Computed values

thermal ALD of Ir on Ir(100) from Ir(CH2CHCH2)(CO)3, then H2O, doses: 10 Pa for 2 s then 100 Pa for 10 s, with 5 s purges
functional: a mean-field microkinetic model on r²SCAN+rVV10//rev-vdW-DF2 (worse than guessing on published processes)
remark: this model missed its lab check; the precursor already loosens a ligand as it lands; the model has no sink for the precursor's carbon, so any that stays limits growth; no growth of Ir, with solid C favoured; that may be false, as this functional puts deposition too far uphill; a gap in growth may be false, as a full layer can jam in the model
net number of Ir atoms deposited per unit area per cycle at 100 °C: 0.00 atoms/nm²
net number of Ir atoms deposited per unit area per cycle at 200 °C: 0.028 atoms/nm²